Calculated properties

We ran HSE06 hybrid DFT on In-site Si paired with In-site Zn in bixbyite In$_2$O$_3$ and found that its binding energy (positive if they attract) (Si_In(+1) + Zn_In(0) → Si_In–Zn_In(+1)) is 0.74 eV and its binding energy (positive if they attract) (Si_In(+1) + Zn_In(-1) → Si_In–Zn_In(0)) is 0.60 eV. We ran r2SCAN with HSE06 band edges on a N-on-Al antisite defect in monoclinic InAl$_7$N$_8$ in Cm, No. 8 (4b lattice site, (x, y, z) = (0.34, 0.25, 0.18), host decomposition phases as chemical reservoirs) (remark: further charges may be stable) and found that its formation energy with Fermi level in mid gap is 6.55 eV.